Simulation summary

DFT-PBEsol run on Ru2Si [C2/m], (100) surface, 4.9 Å film finished: mean NN distance = 2.371 Å, distance between the top and bottom atomic planes of the slab = 4.046 Å, minimum interatomic distance = 2.355 Å
DFT-r2SCAN run on In3Sb2 (indium antimonide) [P-3m1], (10-10) face, d_slab = 8.5 Å finished: mean NN distance = 2.933 Å, distance between the top and bottom atomic planes of the slab = 7.152 Å, minimum interatomic distance = 2.808 Å
DFT-r2SCAN run on Ba3Ge4 [Immm], (010) surface, 12.4 Å film finished: mean NN distance = 2.914 Å, distance between the top and bottom atomic planes of the slab = 10.46 Å, minimum interatomic distance = 2.431 Å
DFT-r2SCAN run on WAlO4 [Cmmm], (010) surface, 6.6 Å film finished: mean NN distance = 1.875 Å, distance between the top and bottom atomic planes of the slab = 6.409 Å, minimum interatomic distance = 1.797 Å
DFT-r2SCAN run on Zr2V3Pt intermetallic [P63/mmc], (10-10) face, d_slab = 8.8 Å finished: mean NN distance = 2.578 Å, distance between the top and bottom atomic planes of the slab = 7.197 Å, minimum interatomic distance = 2.353 Å
DFT-HSE06 run on AlBNP(11-20) surface [P3m1], d_slab = 9.5 Å finished: mean NN distance = 1.712 Å, distance between the top and bottom atomic planes of the slab = 8.419 Å, minimum interatomic distance = 1.407 Å
DFT-r2SCAN run on ZrTi2VN4 [R-3m], (11-20) surface, 7.5 Å film finished: mean NN distance = 2.015 Å, distance between the top and bottom atomic planes of the slab = 6.287 Å, minimum interatomic distance = 1.898 Å
DFT-r2SCAN run on Ti6MoCu intermetallic [I4/mmm], (100) face, d_slab = 10.7 Å finished: mean NN distance = 2.633 Å, distance between the top and bottom atomic planes of the slab = 8.548 Å, minimum interatomic distance = 2.525 Å
DFT-r2SCAN run on ZrPtGe (zirconium platinum germanide) [Pnma], (010) face, d_slab = 7.9 Å finished: mean NN distance = 2.579 Å, distance between the top and bottom atomic planes of the slab = 6.608 Å, minimum interatomic distance = 2.446 Å
DFT-PBEsol run on Ni5Ge (nickel germanide), thin film exposing the (100) face, ~11 Å thick, outermost Ni replaced by Pt finished: mean NN distance = 2.430 Å, separation of the outermost nuclei along the surface normal = 10.33 Å, substituent–host nearest-neighbor distance in the film = 2.514 Å
DFT-r2SCAN run on Ru3CuAl6 intermetallic [Amm2], (010) face, d_slab = 8.7 Å finished: mean NN distance = 2.508 Å, distance between the top and bottom atomic planes of the slab = 6.877 Å, minimum interatomic distance = 2.406 Å
DFT-PBEsol run on Cs3K2AuAs2 (cesium potassium gold arsenide), thin film exposing the (11-20) face, film thickness ~9 Å, plane indexed on the ordered lattice, Cu replacing the outermost Au atoms finished: mean NN distance = 2.967 Å, separation of the outermost nuclei along the surface normal = 6.949 Å, substituent–host nearest-neighbor distance in the film = 2.332 Å
DFT-r2SCAN run on Nb2Rh2InSb (niobium rhodium indium antimonide) [I-42d], (110) face, d_slab = 4.3 Å finished: mean NN distance = 2.516 Å, distance between the top and bottom atomic planes of the slab = 2.741 Å, minimum interatomic distance = 2.386 Å
DFT-r2SCAN run on NiTi intermetallic [Pnma], (001) face, d_slab = 10.1 Å finished: mean NN distance = 2.437 Å, distance between the top and bottom atomic planes of the slab = 8.519 Å, minimum interatomic distance = 2.324 Å
DFT-HSE06 run on PbCdOCl2(010) surface [P21/c], d_slab = 6.0 Å finished: mean NN distance = 2.323 Å, distance between the top and bottom atomic planes of the slab = 5.826 Å, minimum interatomic distance = 2.194 Å
DFT-r2SCAN run on CaScBi2 intermetallic [R-3m], (11-20) face, d_slab = 12.7 Å finished: mean NN distance = 3.015 Å, distance between the top and bottom atomic planes of the slab = 11.75 Å, minimum interatomic distance = 2.846 Å
DFT-PBEsol run on Mg3Pr [Fm-3m], (110) surface, 5.2 Å film finished: mean NN distance = 3.181 Å, distance between the top and bottom atomic planes of the slab = 3.522 Å, minimum interatomic distance = 3.160 Å
DFT-r2SCAN run on NbCo intermetallic [Pnma], (010) face, d_slab = 5.9 Å finished: mean NN distance = 2.467 Å, distance between the top and bottom atomic planes of the slab = 3.813 Å, minimum interatomic distance = 2.457 Å
DFT-r2SCAN run on Ti3Ta intermetallic [Imm2], (100) face, d_slab = 7.0 Å finished: mean NN distance = 2.729 Å, distance between the top and bottom atomic planes of the slab = 5.513 Å, minimum interatomic distance = 2.566 Å
DFT-r2SCAN run on BaPdSiGe2 [I4mm], (100) surface, 9.0 Å film finished: mean NN distance = 2.679 Å, distance between the top and bottom atomic planes of the slab = 7.093 Å, minimum interatomic distance = 2.449 Å
DFT-r2SCAN run on YMn4Si2 (yttrium manganese silicide) [Cmmm], (100) face, d_slab = 9.6 Å finished: mean NN distance = 2.367 Å, distance between the top and bottom atomic planes of the slab = 7.984 Å, minimum interatomic distance = 2.173 Å
DFT-r2SCAN run on CuAl4 [I4/mmm], (110) surface, 6.0 Å film finished: mean NN distance = 2.651 Å, distance between the top and bottom atomic planes of the slab = 4.138 Å, minimum interatomic distance = 2.495 Å
HSE06+D3 run on In2Ga6Se7S [Cm], 2D sheet, number of layers: 1 finished: mean NN distance = 2.462 Å, separation of the outermost nuclei along the surface normal = 5.311 Å, lattice parameter along the a axis = 3.798 Å, lattice parameter b = 13.21 Å
DFT-PBEsol run on CrPd8 [I4/mmm], (100) surface, 4.1 Å film (remark: not the ground state) finished: mean NN distance = 2.635 Å, distance between the top and bottom atomic planes of the slab = 2.613 Å, minimum interatomic distance = 2.603 Å